orthorhombic RuN2 (Pnnm, No. 58) by MACE-MPA-0 (machine-learned potential) → E_form 0.33 eV atom⁻¹
tetragonal ordered Hf0.5Zr0.5IrCoCd (P-4m2, No. 115) by DFT-LDA (remark: doubtful: it includes the strain energy of another functional's geometry) → E_form -0.34 eV atom⁻¹